DFT results

compound & symmetry & system & theory & remark & ΔE relative to the C2/m ordered structure (67% unlike pairs) [meV atom⁻¹] \\
\hline
Ag2Mn2AsS6 & C2/m & ordering with C2/m symmetry, 56% of pairs unlike & HSE06 & doubtful: it includes the strain energy of another functional's geometry & -29.43 \\
Pt2SnHfS8 & C2/c & - & LAK & doubtful: it includes the strain energy of another functional's geometry & -7.523 \\
HfSbTe4 & C2 & - & PET-OMAD-S (machine-learned potential) & doubtful: it includes the strain energy of another functional's geometry & 12.75 \\
CsAgAu2Se2 & C2/m & C2/m order with 33% unlike pairs & r²SCAN & - & 11.03 \\